{"compound": "Sr2RhZn", "space_group": "R3m", "method": "PBEsol", "elastic constant C13 [GPa]": 9.87, "elastic constant C33 [GPa]": 26.71, "elastic constant C44 [GPa]": 5.12, "Poisson's ratio (Hill average)": 0.326, "longitudinal speed of sound in a polycrystal [km/s]": 2.956, "transverse speed of sound in a polycrystal [km/s]": 1.502}
{"compound": "tetragonal FrK2NbO4", "space_group": "I-42m", "method": "PBEsol", "elastic constant C13 [GPa]": 25.02, "elastic constant C33 [GPa]": 33.07, "elastic constant C44 [GPa]": 10.39, "Poisson's ratio (Hill average)": 0.355, "longitudinal speed of sound in a polycrystal [km/s]": 3.228, "transverse speed of sound in a polycrystal [km/s]": 1.532}
{"compound": "ScFe2Pt9", "space_group": "P4/mmm", "method": "PBEsol", "remark": "not the ground state", "elastic constant C13 [GPa]": 197.0, "elastic constant C33 [GPa]": 347.6, "elastic constant C44 [GPa]": 125.8, "largest spin moment on one atom [μB]": 3.342, "Poisson's ratio (Hill average)": 0.321}
{"compound": "tetragonal VPd", "space_group": "P4/mmm", "method": "r2SCAN", "elastic constant C13 [GPa]": 149.2, "elastic constant C33 [GPa]": 348.6, "elastic constant C44 [GPa]": 125.4, "Poisson's ratio (Hill average)": 0.300, "longitudinal speed of sound in a polycrystal [km/s]": 6.093, "transverse speed of sound in a polycrystal [km/s]": 3.254}
{"compound": "trigonal Bi2STeCl2", "space_group": "P3m1", "method": "rVV10", "elastic constant C13 [GPa]": 17.56, "elastic constant C33 [GPa]": 28.44, "elastic constant C44 [GPa]": 11.40, "Poisson's ratio (Hill average)": 0.291}
{"compound": "Zr2MoAu", "space_group": "P4/mmm", "method": "PBEsol", "elastic constant C13 [GPa]": 121.6, "elastic constant C33 [GPa]": 190.7, "elastic constant C44 [GPa]": 36.50, "Poisson's ratio (Hill average)": 0.381, "longitudinal speed of sound in a polycrystal [km/s]": 4.435, "transverse speed of sound in a polycrystal [km/s]": 1.947}
{"compound": "tetragonal GdCu2Ge2", "space_group": "I4/mmm", "method": "PBEsol", "elastic constant C13 [GPa]": 80.86, "elastic constant C33 [GPa]": 189.4, "elastic constant C44 [GPa]": 68.80, "largest spin moment on one atom [μB]": 6.982, "Poisson's ratio (Hill average)": 0.265, "longitudinal speed of sound in a polycrystal [km/s]": 4.737}
{"compound": "Zn2SiO4", "space_group": "I-42m", "method": "BEEF-vdW", "elastic constant C13 [GPa]": 88.60, "elastic constant C33 [GPa]": 125.1, "elastic constant C44 [GPa]": 57.78, "Poisson's ratio (Hill average)": 0.333, "longitudinal speed of sound in a polycrystal [km/s]": 6.058, "transverse speed of sound in a polycrystal [km/s]": 3.033}
{"compound": "rhombohedral Ti4Ir2Co", "space_group": "R-3m", "method": "PBEsol", "elastic constant C13 [GPa]": 154.7, "elastic constant C33 [GPa]": 247.8, "elastic constant C44 [GPa]": 62.34, "largest spin moment on one atom [μB]": 0.432, "Poisson's ratio (Hill average)": 0.360, "longitudinal speed of sound in a polycrystal [km/s]": 5.204}
{"compound": "RhPtCu2", "space_group": "R3m", "method": "PBEsol", "elastic constant C13 [GPa]": 137.8, "elastic constant C33 [GPa]": 354.2, "elastic constant C44 [GPa]": 57.46, "Poisson's ratio (Hill average)": 0.332, "longitudinal speed of sound in a polycrystal [km/s]": 5.015, "transverse speed of sound in a polycrystal [km/s]": 2.514}
{"compound": "rhombohedral CaLa2P", "space_group": "R-3m", "method": "PBEsol", "elastic constant C13 [GPa]": 15.21, "elastic constant C33 [GPa]": 39.73, "elastic constant C44 [GPa]": 8.73, "Poisson's ratio (Hill average)": 0.295, "longitudinal speed of sound in a polycrystal [km/s]": 3.176, "transverse speed of sound in a polycrystal [km/s]": 1.713}
{"compound": "trigonal CsNaPbF6", "space_group": "P312", "method": "PBEsol", "elastic constant C13 [GPa]": 12.68, "elastic constant C33 [GPa]": 22.56, "elastic constant C44 [GPa]": 9.39, "Poisson's ratio (Hill average)": 0.325}
{"compound": "rhombohedral Mn3Ge", "space_group": "R-3m", "method": "r2SCAN", "elastic constant C13 [GPa]": 49.56, "elastic constant C33 [GPa]": 257.4, "elastic constant C44 [GPa]": 70.39, "largest spin moment on one atom [μB]": 3.235, "Poisson's ratio (Hill average)": 0.227, "longitudinal speed of sound in a polycrystal [km/s]": 5.561, "measured": "Mn3Ge (D0_19, P63/mmc): ordered moment = 2.4 μB (for Mn, 77 K, composition Mn3.4Ge)"}
{"compound": "rhombohedral NbAu2Ag", "space_group": "R3m", "method": "PBEsol", "elastic constant C13 [GPa]": 124.8, "elastic constant C33 [GPa]": 250.8, "elastic constant C44 [GPa]": 44.63, "Poisson's ratio (Hill average)": 0.443}
{"compound": "Mn2SSe2", "space_group": "R-3m", "method": "LDA", "elastic constant C13 [GPa]": 38.29, "elastic constant C33 [GPa]": 56.70, "elastic constant C44 [GPa]": 31.20, "largest spin moment on one atom [μB]": 2.987, "magnetocrystalline anisotropy (positive for an easy axis) [meV/atom]": 0.006, "magnetocrystalline anisotropy per volume (positive for an easy axis) [MJ/m³]": 0.056}
{"compound": "trigonal BaMgAsH", "space_group": "P3m1", "method": "PBEsol", "elastic constant C13 [GPa]": 24.20, "elastic constant C33 [GPa]": 36.01, "elastic constant C44 [GPa]": 36.73, "Poisson's ratio (Hill average)": 0.213, "longitudinal speed of sound in a polycrystal [km/s]": 4.122, "transverse speed of sound in a polycrystal [km/s]": 2.488}